PBEsol ΔSCF on r2SCAN+rVV10 geometries run on bare (100) face of TiN, O atom (bonded to H and C, and to Ti of the surface) of intact adsorbed CF3COOH, adsorbate coverage of 0.86 per nm² (remark: its lab check passed, but had no case like this; at best metastable, as a reacted form is lower) finished: O 1s BE (vs. EF, one-point calibration to experiment) = 533.61 eV
rev-vdW-DF2//r2SCAN+rVV10 run on a-HfO2 slab with 6.7 surface OH per nm², reaction O-H* + Hf(NMe2)4 → O-Hf(NMe2)3* + HNMe2 (Hf(NMe2)4 = tetrakis(dimethylamido)hafnium) at a full inhibitor layer of trichloro(propyl)silane (bound by Si(nPr)Cl3 + H* → SiC3H7Cl2* + HCl; 2.5 per nm²), less one molecule per cell,, 1.19 nm² supercell (remark: not checked against measurements; a surface atom is drawn up, over an unknown barrier; from a constrained structure, not a true saddle; one patch of a glass that a learned potential made; the top may be a constrained point on the way into the layer) finished: transition-state level, with the zero of energy at the separated reactants = 0.29 eV, ΔE‡ (from the adsorbed state) = 1.11 eV, TS energy on the inhibited surface relative to that on the uninhibited surface, each at its best site = 1.96 eV
detailed balance with unit sticking on optB88-vdW//rev-vdW-DF2 run on SiCl3F adsorbed on Si-terminated PtSi(011) (axes b < a < c) (remark: the same calculation in rev-vdW-DF2 missed its lab check on binding energies) finished: common logarithm of the desorption rate coefficient k_des in s⁻¹ at 200 °C = 11.5, common logarithm of the desorption rate coefficient k_des in s⁻¹ at 300 °C = 12.2, common logarithm of the desorption rate coefficient k_des in s⁻¹ at 400 °C = 12.6
HISS run on O vacancy with 2 added H atoms near the amorphous Al2O3/amorphous InGaZn4O7 interface, 1.9 Å deep in a-Al2O3, measured from interface 1 (remark: one site in one model; one charge is only metastable; the same calculation in HSE06 missed its lab check) finished: (+2/0) charge transition level above the VBM of amorphous InGaZn4O7 = 3.91 eV
LAK on r2SCAN geometries run on InGaZnO4 (amorphous), Ga atom (bonded to 4 O at 1.81 to 1.87 Å) (the higher in coupling of 2 such), defect-free, melt-quenched sample 5 (remark: such values missed their lab check; a learned potential made the glass) finished: gallium-71 quadrupolar coupling C_Q = 16.8 MHz
LAK on r2SCAN geometries run on amorphous In-Ga-Zn oxide (In:Ga:Zn = 1:2:1), O atom (bonded to 3 In and 1 Ga; 3.02 Å from the defect) at interstitial H (charge +1; as a hydroxyl; nearest metals Ga at 2.4 Å, Zn at 2.7 Å, In at 2.7 Å, Ga at 2.8 Å and In at 3.0 Å) (remark: such values missed their lab check; a learned potential made the glass) finished: ¹⁷O quadrupolar coupling constant C_Q = 1.51 MHz
B3LYP-D4/C-PCM run on transition state in the aqueous oxidation of the Ge-Ge bond of GeH2(GeH3)-GeH3 (a cluster model of germanium) by ClO⁻, 3 further explicit waters, etchant at 1 mol/L, one-step oxidation; at this point: 2 Ge-O bonds form, Ge-Ge breaks and O-Cl breaks finished: Ge–Ge(leaving group) distance = 2.568 Å, imaginary frequency (absolute value) = 423 1/cm, d(Ge–O) of the forming bond = 2.032 Å, attack angle relative to the bond to the leaving group = 67 deg
optB88-vdW//rev-vdW-DF2 run on CH2CC* dissociation to CHCC* + H* at the (10-11) surface of ruthenium (remark: not checked against measurements) finished: reaction energy with each species adsorbed separately = -0.12 eV
PBEsol ΔSCF on r2SCAN+rVV10 geometries run on clean (0001) surface of hexagonal La2O3, C atom (in CH3O; bonded to 3 H and O, and to La of the surface) of reacted MeOH (split into CH3O (on La) and H (on La and O)), adsorbate coverage of 0.83 per nm² (remark: not checked against measurements; other products may be lower; a little less sure, as it converged slowly) finished: C 1s ΔBE vs. C bonded to 3 H and O in MeOH gas = -1.75 eV
RPBE//r2SCAN+rVV10 run on H-terminated Si(001)-(2×1) under −1.5% in-plane strain, reaction SiCl2(g) + H* → SiHCl2* (insertion in a surface bond) at a surface Si atom, 2.29 nm² surface cell (remark: not checked against measurements) finished: transition-state energy relative to the adsorbed state = 0.45 eV, ΔE‡ measured from the infinitely separated reactants = 0.78 eV, reverse reaction barrier = 1.85 eV, Ea,overall (largest energy increase from any state to a later one) = 0.78 eV
r2SCAN+rVV10 run on unsupported (111) nanosheet comprising 2 cationic layers of orthorhombic Pbcn-Hf0.5Zr0.5O2, indices based on a 4.9 × 5.7 × 5.2 Å unit cell, layered Hf/Zr ordering, bare surfaces (remark: not checked against measurements; the film left that phase as it relaxed, and what it became depends on the search; the k-mesh can miss a band edge) finished: energy from the valence band maximum to the vacuum level (average of both surfaces) = 7.19 eV, depth of the conduction band minimum below the vacuum level, averaged over both faces = 2.62 eV, calculated band gap Eg (counting any surface states) = 4.56 eV
r2SCAN+rVV10 run on α-cristobalite SiO2(101) with a trimethylsiloxy grafting density of 2.4 nm⁻² and 2.4 OH groups per nm², band of the Si-O stretch of OH bonded to Si (mixed with the motion of the slab's own bonds; 4 modes per cell), cell area 1.6 nm² (remark: not checked against measurements; one of several forms of this termination) finished: surface-normal component of the infrared intensity per cell = 48 km/mol
PBEsol on rescaled r2SCAN geometries run on tetragonal NbAs (I41md, #109), suspended (001)-oriented film, 0.59 nm in thickness,, thickness: 4 atomic layers, termination: asymmetric (Nb on top), top-side adsorbate: ordered Cl at 8.3 atoms/nm², temperature: 300 K, transport axis: in-plane <100> with the lower conductance (remark: not checked against measurements) finished: G_ball/W = 2.06 G₀/nm, ballistic conductance per unit area = 0.274 ×10¹⁵ S/m², ballistic G/A as a fraction of the bulk value = 5.04, CRTA conductivity divided by the bulk value at identical τ = 2.12, ballistic conductance normalized to the clean-film value in the same crystallographic direction = 0.437
PBEsol on HSE06 geometries run on cassiterite (SnO2), Mg atom occupying a Sn lattice site, charge 0, spin 1, about C2v symmetry, nucleus: Sn with 6 O at 2.01 to 2.15 Å, 2.15 Å from the atom with the most spin, mean of 2 alike (remark: not a gapped ground state in this method; the isotropic part lacks core polarization) finished: isotropic ¹¹⁹Sn hyperfine coupling constant A_iso = 88.9 MHz, anisotropic ¹¹⁹Sn hyperfine coupling constant b (A∥ = a + 2b) = 2.02 MHz
HSE06-D3(BJ)//r2SCAN+rVV10 run on otherwise clean Si(001)-(2×1) surface, reaction H* + H* → H2(g) (recombinative desorption) at facing atoms of two dimer rows (Ge-H and Ge-H), 2.36 nm² surface cell (remark: not checked against measurements; a bare dimer is flat rather than buckled in some state; a state with two lone dangling bonds may have a lower, spin-polarized form) finished: reaction energy including product desorption = 1.07 eV, reaction energy to the adsorbed products, before desorption = 1.61 eV
r2SCAN+rVV10 + harmonic transition-state theory on rescaled rev-vdW-DF2 geometries and vibrations run on N diffusion toward the bulk at the Mo(110) surface, 5.3 at./nm² of adsorbed N (3 per simulation cell), surface-to-subsurface migration of the weakest-bound atom between its most stable sites, final depth up to 2.15 Å, others as surface spectators (remark: not checked against measurements) finished: log10 k (k in s⁻¹) at 200 °C = -11.6, log10 k (k in s⁻¹) at 300 °C = -7.3, log10 k (k in s⁻¹) at 400 °C = -4.3
ωB97M-V//ωB97X-D3(BJ) run on gas-phase reaction MoO2Br2 + Si(OH)(NH2)3 → MoO(OSi(NH2)3)(OH)Br2, second reactant: a molecular model of a silanol on nitride; surface modeled: silicon nitride (remark: not checked against measurements; the new group bends back onto the metal, which a surface may not allow) finished: enthalpy change of the reaction at 298 K = -52.6 kJ/mol, ΔG_rxn (100 °C, 1 bar) = 21.6 kJ/mol, ΔG_rxn (200 °C, 1 bar) = 42.1 kJ/mol, ΔG_rxn (300 °C, 1 bar) = 62.6 kJ/mol, ΔG_rxn (400 °C, 1 bar) = 82.9 kJ/mol
HSE06 run on interstitial O in amorphous In-Ga oxide (In:Ga = 1:2), at a site where it rests at charge 0 as a peroxide ion, with O bonded to Ga at 1.90 Å, Ga at 1.97 Å, and O bonded to In at 2.15 Å, In at 2.26 Å (remark: a learned potential made the glass; not checked against measurements, and a related check on crystals missed; one site in one model) finished: E(0/2−) - E_VBM = 1.71 eV
HSE06 run on α-Al2O3 (R-3c), interstitial Co, net spin 2 μB at charge +3 and 3 μB at charge +2, in a metastable form at charge +3 (remark: a lower electronic state was found; such values missed their lab check) finished: PL band width W(0 K) for electron capture by the +3 state = 0.85 eV
HSE06 run on BN (F-43m), C on N's site, charge 0, spin 1/2, about C3v symmetry, nucleus: B with 3 N at 1.53 to 1.54 Å and 1 C at 1.74 Å, 1.74 Å from the atom with the most spin (remark: in a test radical the isotropic part was over 25% off the all-electron value) finished: isotropic component of the boron-11 hyperfine interaction = 30.2 MHz, axial part b of the boron-11 hyperfine tensor (where A∥ = a + 2b) = 17.7 MHz
optB88-vdW//rev-vdW-DF2 run on WO2(C2H5)Cl* dissociation to WO2(C2H4)Cl* + H* at the (110) surface of tungsten (remark: this method puts whole depositions too far uphill) finished: reaction energy with each species adsorbed separately = -0.57 eV
r2SCAN + Landauer transport run on CsCl-type RuAl(110)–H–CsCl-type RuAl(110) junction with 7.9 H atoms per nm², stacking from bottom to top, close-packed rows parallel (remark: this method missed its lab check on sharp joins of pure metals; an idealized interface; it has moments that may be an artifact) finished: AR = 0.258 fΩ m², electron reflection coefficient R (mean) = 26.0 %, area-normalised Landauer conductance, G/A = 1.006 ×10¹⁵ S/m²
ωB97M-V/SMD//B3LYP-D4 run on the intermediate in the aqueous cleavage of the Si-Sb bond of SiH2(OH)-SbH2 (a cluster model of antimony-doped silicon) by water, 3 further explicit waters, in pure water, direct path with no adduct; at this point: with the bond broken and a new group on the center finished: intrinsic atomic orbital (IAO) charge on the Si center = 1.38 e, IAO-derived partial atomic charge on the Sb being displaced = -0.46 e
LAK on r2SCAN geometries run on amorphous In-Ga-Zn oxide (In:Ga:Zn = 5:1:3), Zn atom (bonded to 4 O; 3.92 Å from the defect) at interstitial H (charge -1; as a hydroxyl; nearest metals Zn at 2.4 Å, In at 2.5 Å, In at 2.6 Å, In at 2.9 Å and In at 3.1 Å) (remark: such values missed their lab check; a learned potential made the glass; it may ionize in a larger cell; metals trap two of the electrons, and in HSE06 such forms are almost never as stable as charge +1; includes a lasting rearrangement of the glass) finished: C_Q(⁶⁷Zn) = 24.7 MHz